DFT results

Compound  System  Theory  Remark  Result
t-phase Hf0.5Zr0.5O2 (P42/nmc) with 6.25% Sr (cation-site basis) and 3.12% compensating O vacancies (O-site basis)  lattice-matched to the polar phase's (111) plane under 0% biaxial strain, own minimum-energy orientation, cation disorder from a single Hf15Zr15Sr2O62 SQS  DFT (PBEsol)  not checked against measurements; the tetragonal cell is distorted, and is tetragonal only on average  calculated band gap (counting any defect levels) 3.93 eV
Sr-doped monoclinic ZrO2 (P21/c) with Sr on 3.12% of cation sites and charge-compensating vacancies on 1.56% of O sites  lattice-matched to the polar phase's (111) plane under +2% biaxial strain, own minimum-energy orientation, cation disorder from a single Zr31SrO63 SQS  r2SCAN meta-GGA  not checked against measurements  calculated band gap (counting any defect levels) 4.12 eV
HfO2, polar orthorhombic phase (Pca21)  (011) film, biaxial strain ε = +2%, uniform switching, tetragonal pathway  HSE06 on r²SCAN+rVV10 geometries  the tetragonal structure is distorted  calculated band gap (at the transition state) 6.27 eV
polar Pca2₁ phase of ZrO2 with 3.12 cat.% Ca and compensating vacancies on 1.56% of O sites  film orientation (001), +1% biaxial strain, single quasi-random Zr31CaO63 supercell, lowest unconstrained path located for switching 32 formula units  HSE06 on r²SCAN+rVV10 geometries  -  calculated band gap (at the transition state) 5.07 eV
antipolar orthorhombic (Pbca) Hf0.5Zr0.5O2 with Gd on 6.25% of the cation sites and F on 3.12% of the anion sites  stress-free, one quasi-random Hf15Zr15Gd2O62F2 cell  HSE06 on r²SCAN+rVV10 geometries  not checked against measurements; 4f levels left out  calculated band gap (counting any defect levels) 5.65 eV
CaTiO3 (perovskite)  P21/m film, (001) orientation, epitaxially clamped to SrVO3  r²SCAN+rVV10  not checked against measurements  calculated band gap 2.83 eV
polar Pca2₁ phase of ZrO2 with 6.25 cat.% La and compensating vacancies on 1.56% of O sites  (001) film, biaxial strain ε = +3%, one quasi-random cation arrangement in a Zr30La2O63 cell  DFT (PBEsol)  not checked against measurements  calculated band gap (counting any defect levels) 3.37 eV
ZB AlN containing 8.33% magnesium and 8.33% titanium (cation basis)  σ = 0, single SQS configuration, Al40Mg4Ti4N48  HSE06 on r²SCAN+rVV10 geometries  this method missed its lab check  calculated band gap (counting any defect levels) 3.01 eV
4-layer stack of BN in Ab Bc Ab Ba stacking  stacking listed bottom to top, anions in uppercase  HSE06 on r²SCAN+rVV10 geometries  not checked against measurements  calculated band gap 5.66 eV
wurtzite AlN with Ga on 8.33% of the cation sites and Gd on 8.33% of the cation sites  stress-free, one quasi-random Al40Ga4Gd4N48 cell  HSE06 hybrid DFT  this method missed its lab check; 4f levels left out  calculated band gap (counting any defect levels) 4.53 eV
Y,Ge-codoped t-HfO2 (P42/nmc) with 12.5% Y and 6.25% Ge on the cation sublattice and 3.12% of O sites vacant for charge compensation  σ = 0, single SQS configuration, Hf26Y4Ge2O62  r²SCAN+rVV10  not checked against measurements; the tetragonal cell is distorted, and is tetragonal only on average  calculated band gap (counting any defect levels) 4.85 eV
zinc- and zirconium-codoped wurtzite AlN, with 16.7% and 16.7% of cation sites occupied, respectively  (0001) film, biaxial strain ε = -1%, one quasi-random cation arrangement in an Al32Zn8Zr8N48 cell  DFT-LDA  the same calculation in HSE06 missed its lab check  calculated band gap (counting any defect levels) 1.77 eV
Ga-doped monoclinic Hf0.5Zr0.5O2 (P21/c) with Ga on 12.5% of cation sites and charge-compensating vacancies on 3.12% of O sites  lattice-matched to the polar phase's (111) plane under +2% biaxial strain, own minimum-energy orientation, cation disorder from a single Hf14Zr14Ga4O62 SQS  HSE06 on r²SCAN+rVV10 geometries  not checked against measurements  calculated band gap (counting any defect levels) 5.16 eV
tetragonal (P42/nmc) Hf0.5Zr0.5O2 with Sn on 6.25% of the cation sites and uncompensated vacancies on 1.56% of the O sites  stress-free, one quasi-random Hf15Zr15Sn2O63 cell  HSE06 on r²SCAN+rVV10 geometries  not checked against measurements  calculated band gap (counting any defect levels) 3.99 eV
polar Pca2₁ phase of Hf0.5Zr0.5O2 with 12.5 cat.% Nd and compensating vacancies on 3.12% of O sites  σ = 0, single SQS configuration, Hf14Zr14Nd4O62  HSE06 hybrid DFT  not checked against measurements; 4f levels left out  calculated band gap (counting any defect levels) 5.27 eV
La,Ge-codoped t-HfO2 (P42/nmc) with 12.5% La and 6.25% Ge on the cation sublattice and 3.12% of O sites vacant for charge compensation  σ = 0, single SQS configuration, Hf26La4Ge2O62  r²SCAN+rVV10  not checked against measurements; the tetragonal cell is distorted, and is tetragonal only on average  calculated band gap (counting any defect levels) 4.54 eV
rutile cell of 8 TiO2 formula units with 2 Ti replaced with Sc and 1 O atom removed  lowest-energy ordering found, stress-free Imm2 structure  HSE06 on r²SCAN+rVV10 geometries  not checked against measurements  calculated band gap 3.93 eV
Fe-doped antipolar orthorhombic Pbca ZrO2 with 12.5% Fe on the cation sites and 3.12% charge-compensating O vacancies on the O sites  σ = 0, single SQS configuration, Zr28Fe4O62  r2SCAN meta-GGA  not checked against measurements  calculated band gap (counting any defect levels) 1.89 eV
ZrO2:Ge (Pca2₁, Ge on 6.25% of cation sites)  (001) film, biaxial strain ε = +1%, one quasi-random cation arrangement in a Zr30Ge2O64 cell  r2SCAN meta-GGA  not checked against measurements  calculated band gap (counting any defect levels) 4.37 eV
polar Pca2₁ phase of ZrO2 with 3.12 cat.% Ba and compensating vacancies on 1.56% of O sites  lattice-matched to the polar phase's (111) plane under +3% biaxial strain, own minimum-energy orientation, cation disorder from a single Zr31BaO63 SQS  HSE06 on r²SCAN+rVV10 geometries  not checked against measurements  calculated band gap (counting any defect levels) 5.29 eV
ZrO2 in the tetragonal P42/nmc phase with 12.5% aluminum and 12.5% tantalum substitution on the cation sublattice  σ = 0, single SQS configuration, Zr24Al4Ta4O64  HSE06 on r²SCAN+rVV10 geometries  not checked against measurements; the tetragonal cell is distorted, and is tetragonal only on average  calculated band gap (counting any defect levels) 5.35 eV
Ti-site-substituted SrTiO3 in the perovskite structure (3 Zr per 8 f.u.)  single quasirandom supercell with P1 symmetry at zero stress  DD-PBE0 on r²SCAN+rVV10 geometries  not checked against measurements  calculated band gap 4.10 eV
zinc-blende-type ZnO alloyed with Sr at a cation fraction of 8.33%  σ = 0, single SQS configuration, Zn44Sr4O48  HSE06 on r²SCAN+rVV10 geometries  this method missed its lab check  calculated band gap (counting any defect levels) 2.62 eV
rutile-type TiO2  (110) film clamped to the lattice of RhO2, space group Cmm2  DD-PBE0 on r²SCAN+rVV10 geometries  not checked against measurements  calculated band gap 3.15 eV